Computed values

[GGA-PBEsol] rhombohedral Ta2Cr3Fe (space group R-3m): average DOS within approximately ±0.2 eV of the Fermi level = 1.401 states/eV per atom, electron spin polarization in an energy window around EF = 15.78 %, highest spin moment of any atom = 0.833 Bohr magnetons
[GGA-PBEsol] tetragonal Ba4PbO5 (space group I4), constrained to the Sr4PbO5 lattice (remark: doubtful): electron effective mass m* = 0.59 m0
[PET-OMAD-S (machine-learned potential)] monoclinic YAu3As2 (space group C2/m): isotropic shear modulus μ (Hill approximation) = 20.89 GPa, Young's modulus (Voigt–Reuss–Hill average) = 58.24 GPa, ν (Hill average) = 0.394, longitudinal sound velocity vl (polycrystalline) = 3.205 km s⁻¹, transverse sound velocity vt of the polycrystalline aggregate = 1.341 km s⁻¹, Debye temperature from elastic constants = 167.0 K
[r²SCAN+D3(BJ)] monoclinic Sb2As2Te3 (space group Pm), at a pressure of 1.5 GPa: cell parameter a = 7.124 Å, lattice constant b = 4.118 Å, length of lattice vector c = 13.46 Å, theoretical density = 6.634 g/cm3, avg. NN distance rNN = 2.838 Å, minimum first-shell distance around As = 2.731 Å